First-principles data

LaGaPoO6 (#163) was studied in r2SCAN, where its absolute value of the nuclear quadrupole coupling constant of oxygen equals 6.47 MHz and its position of the highest-frequency peak in the oxygen NQR spectrum equals 1.82 MHz.
Within r2SCAN, Ba3(BO3)2 (#167) is found to have an absolute value of the nuclear quadrupole coupling constant of boron of 2.60 MHz, a position of the highest-frequency peak in the boron NQR spectrum of 1.30 MHz, a V_zz at the O nucleus of -5.54 ×10²¹ V/m², an asymmetry parameter η of the O EFG tensor of 0.79, an absolute value of the nuclear quadrupole coupling constant of oxygen of 3.43 MHz and a position of the highest-frequency peak in the oxygen NQR spectrum of 0.940 MHz.
RbBiMnI6 (#149) was studied in r²SCAN+U+rVV10, where its absolute value of the nuclear quadrupole coupling constant of bismuth equals 12.3 MHz, its position of the highest-frequency peak in the bismuth NQR spectrum equals 2.05 MHz, its V_zz at the Mn nucleus equals -0.31 ×10²¹ V/m², its asymmetry parameter η of the Mn EFG tensor equals 0.00, its absolute value of the nuclear quadrupole coupling constant of manganese equals 2.46 MHz and its position of the highest-frequency peak in the manganese NQR spectrum equals 0.737 MHz.
EuMgCd (#189) was studied in r2SCAN, where its absolute value of the nuclear quadrupole coupling constant of magnesium equals 1.53 MHz and its position of the highest-frequency peak in the magnesium NQR spectrum equals 0.432 MHz.
Within r²SCAN+rVV10, Na2BaS2 (#164) is found to have an absolute value of the nuclear quadrupole coupling constant of barium of 4.40 MHz, a position of the highest-frequency peak in the barium NQR spectrum of 2.20 MHz, a V_zz at the S nucleus of 0.167 ×10²¹ V/m², an asymmetry parameter η of the S EFG tensor of 0.00, an absolute value of the nuclear quadrupole coupling constant of sulfur of 0.280 MHz and a position of the highest-frequency peak in the sulfur NQR spectrum of 0.140 MHz.
CsRb2TlCl6 (#148) was studied in r²SCAN+rVV10, where its absolute value of the nuclear quadrupole coupling constant of chlorine equals 25.4 MHz and its position of the highest-frequency peak in the chlorine NQR spectrum equals 12.7 MHz.
C15H14InNOS (#2) was studied in r²SCAN+rVV10, where its absolute value of the nuclear quadrupole coupling constant of indium equals 776 MHz, its position of the highest-frequency peak in the indium NQR spectrum equals 128 MHz, its V_zz at the O nucleus equals 14.0 ×10²¹ V/m², its asymmetry parameter η of the O EFG tensor equals 0.25, its absolute value of the nuclear quadrupole coupling constant of oxygen equals 8.66 MHz and its position of the highest-frequency peak in the oxygen NQR spectrum equals 2.57 MHz.
TiV6Al2 (C2/m) was studied in r2SCAN, where its absolute value of the nuclear quadrupole coupling constant of aluminum equals 3.50 MHz and its position of the highest-frequency peak in the aluminum NQR spectrum equals 1.02 MHz.
Within r²SCAN+U, CoTi2O2(PO4)2 (#14) is found to have an absolute value of the nuclear quadrupole coupling constant of titanium of 33.3 MHz, a position of the highest-frequency peak in the titanium NQR spectrum of 7.00 MHz, a V_zz at the P nucleus of 0.69 ×10²¹ V/m² and an asymmetry parameter η of the P EFG tensor of 0.13.
Within r²SCAN+rVV10, Ag2MnInSe4 (I-4) is found to have an absolute value of the nuclear quadrupole coupling constant of indium of 9.24 MHz, a position of the highest-frequency peak in the indium NQR spectrum of 1.54 MHz, a V_zz at the Se nucleus of 11.5 ×10²¹ V/m² and an asymmetry parameter η of the Se EFG tensor of 0.14.
Within r²SCAN+rVV10, Na2LiAsBr6 (#146) is found to have an absolute value of the nuclear quadrupole coupling constant of arsenic of 2.11 MHz and a position of the highest-frequency peak in the arsenic NQR spectrum of 1.06 MHz.
Within r²SCAN+U, CoCrO4H2 (#164) is found to have an absolute value of the nuclear quadrupole coupling constant of chromium of 2.75 MHz, a position of the highest-frequency peak in the chromium NQR spectrum of 1.43 MHz, a V_zz at the H nucleus of 0.44 ×10²¹ V/m², an asymmetry parameter η of the H EFG tensor of 0.01, an absolute value of the nuclear quadrupole coupling constant of hydrogen of 0.030 MHz and a position of the highest-frequency peak in the hydrogen NQR spectrum of 0.023 MHz.
Within r2SCAN, BiSc4N2S (P-6m2) is found to have an absolute value of the nuclear quadrupole coupling constant of nitrogen of 0.043 MHz, a position of the highest-frequency peak in the nitrogen NQR spectrum of 0.032 MHz, a V_zz at the S nucleus of 3.01 ×10²¹ V/m², an asymmetry parameter η of the S EFG tensor of 0.00, an absolute value of the nuclear quadrupole coupling constant of sulfur of 5.05 MHz and a position of the highest-frequency peak in the sulfur NQR spectrum of 2.53 MHz.
CsK2In3Cl6 (#12) was studied in r²SCAN+rVV10, where its absolute value of the nuclear quadrupole coupling constant of potassium equals 1.64 MHz and its position of the highest-frequency peak in the potassium NQR spectrum equals 0.829 MHz.
Within r2SCAN, Ba2PdPt3Al4 (#115) is found to have an absolute value of the nuclear quadrupole coupling constant of palladium of 199 MHz and a position of the highest-frequency peak in the palladium NQR spectrum of 59.8 MHz.
Within r2SCAN, EuNi2Si2N (#139) is found to have an absolute value of the nuclear quadrupole coupling constant of nitrogen of 0.183 MHz and a position of the highest-frequency peak in the nitrogen NQR spectrum of 0.139 MHz.
Within r2SCAN, Mg3Cu2AgIn3 (#189) is found to have an absolute value of the nuclear quadrupole coupling constant of copper of 1.12 MHz, a position of the highest-frequency peak in the copper NQR spectrum of 0.558 MHz, a V_zz at the Ag nucleus of 3.98 ×10²¹ V/m², an asymmetry parameter η of the Ag EFG tensor of 0.00, a V_zz at the In nucleus of 5.86 ×10²¹ V/m² and an asymmetry parameter η of the In EFG tensor of 0.39.
Cs2RbI3 (#164) was studied in r²SCAN+rVV10, where its absolute value of the nuclear quadrupole coupling constant of rubidium equals 2.73 MHz and its position of the highest-frequency peak in the rubidium NQR spectrum equals 1.36 MHz.
Sr2ZnRhO6 (#148) was studied in r2SCAN, where its absolute value of the nuclear quadrupole coupling constant of oxygen equals 5.96 MHz and its position of the highest-frequency peak in the oxygen NQR spectrum equals 1.79 MHz.
Within r2SCAN, Mg7Pd2Zn2 (C2/m) is found to have an absolute value of the nuclear quadrupole coupling constant of zinc of 10.5 MHz and a position of the highest-frequency peak in the zinc NQR spectrum of 2.79 MHz.
K2BaThSe4 (P2/m) was studied in r²SCAN+rVV10, where its absolute value of the nuclear quadrupole coupling constant of thorium equals 1401 MHz and its position of the highest-frequency peak in the thorium NQR spectrum equals 372 MHz.
GdCuAl3 (I4mm) was studied in r2SCAN, where its absolute value of the nuclear quadrupole coupling constant of copper equals 3.99 MHz and its position of the highest-frequency peak in the copper NQR spectrum equals 2.00 MHz.
Ca2ScNi7P3 (#119) was studied in r2SCAN, where its absolute value of the nuclear quadrupole coupling constant of scandium equals 6.58 MHz and its position of the highest-frequency peak in the scandium NQR spectrum equals 1.41 MHz.
Within r2SCAN, MgZn2Ga2 (#139) is found to have an absolute value of the nuclear quadrupole coupling constant of zinc of 3.49 MHz, a position of the highest-frequency peak in the zinc NQR spectrum of 1.05 MHz, a V_zz at the Ga nucleus of -5.36 ×10²¹ V/m², an asymmetry parameter η of the Ga EFG tensor of 0.00, an absolute value of the nuclear quadrupole coupling constant of gallium of 22.2 MHz and a position of the highest-frequency peak in the gallium NQR spectrum of 11.1 MHz.
CaGe(BO3)2 (C2/c) was studied in r2SCAN, where its absolute value of the nuclear quadrupole coupling constant of germanium equals 15.2 MHz, its position of the highest-frequency peak in the germanium NQR spectrum equals 2.53 MHz, its V_zz at the B nucleus equals 2.70 ×10²¹ V/m², its asymmetry parameter η of the B EFG tensor equals 0.05, its absolute value of the nuclear quadrupole coupling constant of boron equals 2.65 MHz and its position of the highest-frequency peak in the boron NQR spectrum equals 1.33 MHz.
Within r2SCAN, RbMg(CO3)F (P-62m) is found to have an absolute value of the nuclear quadrupole coupling constant of magnesium of 5.34 MHz, a position of the highest-frequency peak in the magnesium NQR spectrum of 1.58 MHz, a V_zz at the F nucleus of 5.17 ×10²¹ V/m² and an asymmetry parameter η of the F EFG tensor of 0.08.
Within r2SCAN, LaMn2Al9 (P6/mmm) is found to have an absolute value of the nuclear quadrupole coupling constant of manganese of 20.2 MHz and a position of the highest-frequency peak in the manganese NQR spectrum of 6.05 MHz.
TaMo (#65) was studied in r2SCAN, where its absolute value of the nuclear quadrupole coupling constant of molybdenum equals 0.881 MHz and its position of the highest-frequency peak in the molybdenum NQR spectrum equals 0.258 MHz.
VSb(SeO3)4 (#14) was studied in r2SCAN, where its absolute value of the nuclear quadrupole coupling constant of antimony equals 66.6 MHz and its position of the highest-frequency peak in the antimony NQR spectrum equals 19.6 MHz.
Within r2SCAN, La2Pd4InSb3 (P-4m2) is found to have an absolute value of the nuclear quadrupole coupling constant of indium of 216 MHz and a position of the highest-frequency peak in the indium NQR spectrum of 36.0 MHz.
LaBeGe2 (#63) was studied in r2SCAN, where its absolute value of the nuclear quadrupole coupling constant of beryllium equals 0.062 MHz and its position of the highest-frequency peak in the beryllium NQR spectrum equals 0.035 MHz.
EuCu4Al8 (#139) was studied in r2SCAN, where its absolute value of the nuclear quadrupole coupling constant of copper equals 12.3 MHz and its position of the highest-frequency peak in the copper NQR spectrum equals 6.69 MHz.